* RbHoO2 (0001)/TlF (001) stack: r2SCAN+rVV10 with HSE06 band edges (remark: 4f levels left out) valence offset (film less substrate) 2.80 eV, conduction offset (film less substrate) 4.37 eV
* Fd-3m MgIn2S4(100) on Fm-3m BaSe(100): r2SCAN+rVV10 with HSE06 band edges valence offset (film less substrate) -0.741 eV, conduction offset (film less substrate) -0.681 eV
* BaSe (100)/RbLuS2 (0001) stack: r2SCAN+rVV10 with HSE06 band edges valence offset (film less substrate) -2.48 eV, conduction offset (film less substrate) -3.04 eV
* TiO2 (110) (P4_2/mnm)/Ag3AsSe3 (11-20) stack, fit 2: r2SCAN+rVV10 with HSE06 band edges valence offset (film less substrate) -2.60 eV, conduction offset (film less substrate) -0.571 eV
* Ag2GeS3 (100)/GeS (100) stack: r2SCAN+rVV10 with HSE06 band edges valence offset (film less substrate) -0.768 eV, conduction offset (film less substrate) -0.836 eV
* Cu3TaTe4 (110)/CuGaTe2 (110) stack: r2SCAN+rVV10 with HSE06 band edges valence offset (film less substrate) 0.0215 eV, conduction offset (film less substrate) 0.455 eV
* Cs2P3 (111)/CaO (100) stack, fit 2: r2SCAN+rVV10 with HSE06 band edges valence offset (film less substrate) 2.32 eV, conduction offset (film less substrate) -1.60 eV
* GaS (0001)/cubic ZrO2 (111) stack, fit 2: r2SCAN+rVV10 with HSE06 band edges valence offset (film less substrate) 1.83 eV, conduction offset (film less substrate) -0.887 eV
* P4/nmm Ba2OTe(001) on P-1 CaGe2O5(10-1): r2SCAN+rVV10 with HSE06 band edges valence offset (film less substrate) 2.33 eV, conduction offset (film less substrate) 0.0772 eV
* BiAlO3 (11-20)/CuGaSe2 (110) stack: r2SCAN+rVV10 with HSE06 band edges valence offset (film less substrate) -2.70 eV, conduction offset (film less substrate) -0.389 eV
* Fm-3m PbS(110) on R-3m B6As(10-11): r2SCAN+rVV10 with HSE06 band edges valence offset (film less substrate) 0.999 eV, conduction offset (film less substrate) -1.95 eV
* MgTa2O6 (101)/trigonal SiO2 (10-10) stack: r2SCAN+rVV10 with HSE06 band edges valence offset (film less substrate) 1.12 eV, conduction offset (film less substrate) -2.30 eV
* Fm-3m Mg2Sn(111) on F-43m InP(100), fit 4: r2SCAN+rVV10 with HSE06 band edges valence offset (film less substrate) 0.939 eV, conduction offset (film less substrate) -0.401 eV
* MgO (100)/PbS (100) stack: r2SCAN+rVV10 with HSE06 band edges valence offset (film less substrate) -1.81 eV, conduction offset (film less substrate) 4.44 eV
* SnS (100)/PtAs2 (110) stack: r2SCAN+rVV10 with HSE06 band edges valence offset (film less substrate) 0.0152 eV
* BeTe (110)/AlInP2 (112) [zincblende (110)] stack: r2SCAN+rVV10 with HSE06 band edges valence offset (film less substrate) 0.418 eV, conduction offset (film less substrate) 0.614 eV
* MgGeAs2 (001)/Ba2ZrO4 (001) stack: r2SCAN+rVV10 with HSE06 band edges valence offset (film less substrate) 3.43 eV, conduction offset (film less substrate) 0.330 eV
* CuGaO2 (11-20)/CaH2 (001) stack: r2SCAN+rVV10 with HSE06 band edges valence offset (film less substrate) 0.955 eV, conduction offset (film less substrate) -0.734 eV
* Fd-3m Bi2Sn2O7(110) on Fd-3m Si(110): r2SCAN+rVV10 with HSE06 band edges valence offset (film less substrate) -2.59 eV, conduction offset (film less substrate) -0.191 eV
* Fm-3m CaF2(110) on P42/mnm MnF2(100), fit 2: r2SCAN+rVV10 with HSE06 band edges valence offset (film less substrate) -3.29 eV, conduction offset (film less substrate) 1.38 eV
* GdTaO4 (11-1)/Ag2GeS3 (100) stack: r2SCAN+rVV10 with HSE06 band edges (remark: 4f levels left out) valence offset (film less substrate) -1.93 eV, conduction offset (film less substrate) 2.05 eV
* trigonal La2O3 (0001)/RbErO2 (0001) stack: r2SCAN+rVV10 with HSE06 band edges (remark: 4f levels left out) valence offset (film less substrate) -3.69 eV, conduction offset (film less substrate) -3.50 eV
* CsCl (110)/BaSnO3 (110) stack: r2SCAN+rVV10 with HSE06 band edges valence offset (film less substrate) -0.657 eV, conduction offset (film less substrate) 3.35 eV
* Ibam SiS2(010) on I4/mmm K2MgH4(001): r2SCAN+rVV10 with HSE06 band edges valence offset (film less substrate) -2.62 eV, conduction offset (film less substrate) -3.35 eV